Task: estimate the HSE06 hybrid DFT result for the point defect N_i in α-quartz SiO2 (charge 0, spin 1/2, about C1 symmetry, nucleus: O with 2 Si at 1.60 to 1.61 Å, 2.65 Å from the atom with the most spin).
Answer: ¹⁷O A-tensor eigenvalue of smallest magnitude -4.44 MHz, ¹⁷O HFC principal value Aii (second largest in magnitude) -4.47 MHz, oxygen-17 hyperfine interaction tensor eigenvalue farthest from zero -9.40 MHz and core-polarization contribution to the ¹⁷O isotropic hyperfine coupling constant 0.96 MHz

Q: What does HSE06 hybrid DFT give for the point defect Y_Hf in monoclinic HfO2 (charge 0, spin 1/2, about C1 symmetry, nucleus: O with 3 Hf at 2.05 to 2.16 Å, 2.62 Å from the atom with the most spin) (remark: a lower, rearranged state exists)?
A: The ¹⁷O A-tensor eigenvalue of smallest magnitude is -0.16 MHz, the ¹⁷O HFC principal value Aii (second largest in magnitude) is -0.31 MHz, the oxygen-17 hyperfine interaction tensor eigenvalue farthest from zero is -44.1 MHz and the core-polarization contribution to the ¹⁷O isotropic hyperfine coupling constant is 12.3 MHz.